Calculated properties

bare monoclinic HfO2(001), surface O atom (bonded to 2 Hf, and to C of the adsorbate; level with the adsorbate-free surface's top heavy atom) beside intact adsorbed hexafluorobutadiene, coverage 0.95 per nm²
functional: PBEsol ΔSCF on r2SCAN+rVV10 geometries
remark: its lab check passed, but had no case like this; the surface is metastable, as it has a lower form; at best metastable, as a reacted form is lower; a bond of the surface opens
O 1s core-level binding energy (CLBE, from the surface's pre-adsorption vacuum level, aligned to one measured peak): 538.28 eV
ΔEB(O 1s) relative to the substrate line: 2.09 eV

(101) face of alpha-cristobalite SiO2 carrying 4.9 hydroxyls per square nanometre as single silanols, O atom (in C3H9O5Si; bonded to O and Si) of the adsorbed product of the step O-SiMe(OMe)2* + O3 → O-Si(OMe)2(OOOMe)* (earlier: SiMe(OMe)3 binds at O-H and loses OMe as MeOH), at a coverage of 0.61/nm²
functional: r2SCAN ΔSCF on r2SCAN+rVV10 geometries
remark: its lab check passed, but had no case like this; the product may have lower forms; less sure, as electrons probably drifted into a level that the hole pulls down
O 1s core-level binding energy (CLBE, from the surface's pre-adsorption vacuum level, aligned to one measured peak): 538.40 eV
ΔEB(O 1s) relative to the substrate line: 0.42 eV
ΔBE_final(O 1s) vs. substrate peak: -0.72 eV